Computed values

Compound & Symmetry & Case & Method & Remark & Result & lab value \\
\hline
beta-Ga2O3 & C2/m & (100) surface, 12.1 Å film & PBE & - & ionisation energy 7.03 eV & - \\
ordered Hf0.5Ti0.5S2 & P2/m, No. 10 & two-dimensional crystal, 2-layer-thick film & HSEsol & doubtful: the step to a band edge, which was taken from another method's bands, may not hold here & electron affinity (EA) 5.52 eV & - \\
TiSiO4 & Cmmm & (100) surface, 9.4 Å film & PBE & - & ionisation energy 7.47 eV & - \\
Tl2Na8Cl7FBr2 & Pm, No. 6 & - & LDA & doubtful: it includes the strain energy of another functional's geometry & formation energy from the elements -1.80 eV atom⁻¹ & - \\
LiNa2SbO4 & P-6m2, No. 187 & Zn-for-Li substitution, ε_biaxial = -1%, strain plane (0001) in the ordered-cell basis, doping level 1/4 & LDA & doubtful: it includes the strain energy of another functional's geometry & substitutional energy -0.42 eV & - \\
Mo2WS6 & Cm, No. 8 & two-dimensional crystal, 1 ML & PBE+D3(BJ) & - & energy of cleavage 0.53 J m-2 & - \\
Y2C2IBr & - & neutral Y vacancy (site 1 of 2) in a sheet, 24-atom cell & PBE & - & near-Fermi-level density of states (DOS, window half-width ≈ 0.4 eV) 0.220 states/eV per atom & - \\
corundum-type Ti2O3 & R-3c & (0001) surface, 9.3 Å film & PBEsol & - & avg. NN distance rNN 1.925 angstrom; film thickness measured between the outermost atomic centers 7.901 angstrom; shortest interatomic distance 1.818 angstrom & - \\
RhCo(1 1 0) & P4/mmm, No. 123 & film thickness 3.8 Å & LDA & - & computed Eg 0.00 eV & - \\
half-Heusler PtTiGe(1 1 0) & F-43m, No. 216 & film thickness 4.2 Å & PBE & - & ionisation energy 4.28 eV & - \\
Zr3GeO8 & I-42m, No. 121 & Ta-for-Zr substitution (4-fold site), substituted fraction x = 1/6 & PBE & - & M_tot per cell 1 μ_B & - \\
YCo5 & P6/mmm & Zn substituting for Co (6-fold site), 10% Zn & LDA & - & near-Fermi-level density of states (DOS, window half-width ≈ 0.4 eV) 1.443 states/eV per atom; spin polarization near EF -48.76 %; M_tot per cell 10.38 μ_B; maximum local spin moment 1.361 μ_B & - \\
SrTlI3 & Cmcm, No. 63 & - & AM05 & - & average volume per atom 41.8 A^3/atom & - \\
Ir2TiWO8(0 0 1) & Immm, No. 71 & film thickness 9.8 Å & PBE & - & WF 5.26 eV & - \\
V & Im-3m & (110) surface, 6.3 Å film & EAM (force field) & - & γ_surf 2.12 J m-2 & V (bcc, Im-3m): mean surface energy = 2.5 J/m² \\
Sn2HgAg5 & Pm, No. 6 & In-for-Sn substitution (site 1 of 2), substituted fraction x = 1/8 & PBEsol & - & substitutional energy -0.20 eV & - \\